When the ligand transfer F* + In(CH3)3 → CH3* + InF(CH3)2, which hands CH3 to a top Hf atom (originally bonded to 5 F and 3 O) on fluorinated monoclinic HfO2(-111), with 18.3 F per nm² (1.31 nm² cell) is calculated with ωB97M-V//r2SCAN+rVV10 (remark: not checked against measurements; the starting site has a lower form; the surface is metastable, as it has a lower form), the ΔE_min of the bound states found relative to the separated reactants is -1.50 eV and the ΔE_rxn from the most strongly bound state found to the separated products is 2.54 eV.